First-principles data

[DFT (r2SCAN)] RbH2AsO3Se in Cm: E_hull = 0.0 meV per atom, cohesive energy of the solid = 3.65 eV/atom, mass density = 3.54 g/cm³